Simulation summary

We ran r²SCAN on GaPOSe3 (space group P1) and found that its gallium 4s occupation number per atom is 0.9, its normalized first moment of the occupied Ga 4s projected density of states about the VBM is -7.19 eV, its gallium 4p occupation number per atom is 1.2, its normalized first moment of the occupied Ga 4p projected density of states about the VBM is -3.66 eV, its phosphorus 3p occupation number per atom is 1.8 and its normalized first moment of the occupied P 3p projected density of states about the VBM is -5.25 eV.
We ran r²SCAN on YZrPt (space group Pnma) and found that its ρλ figure of merit along the worst transport axis is 32.3 ×10⁻¹⁶ Ω m².